DFT results

| Crystal | System | Method | Remark | Frequency of the soft mode polarized along a [cm^-1] | Soft-mode frequency along the b axis [cm^-1] | Frequency of the soft mode polarized along c [cm^-1] | Proportion of the ionic dielectric response along a arising from the soft phonon | Relative weight of the soft mode in the phonon part of the permittivity (E ∥ b) | Soft-mode dielectric strength normalised to the sum over all polar phonons (E ∥ c) |
|---|---|---|---|---|---|---|---|---|---|
| (Gd, Ta) co-doped rutile TiO2 with 1 Gd and 1 Ta on Ti sites in 8 formula units | most stable ordering identified (P1), optimized at zero stress, undistorted rutile axes labeled so that a ≤ b | r2SCAN+rVV10 | this method missed its lab check; the cell is polar, so this may be a frozen ferroelectric's response; undoped rutile TiO2 comes out much too soft | 40 | 40 | 85 | 0.22 | 0.34 | 0.25 |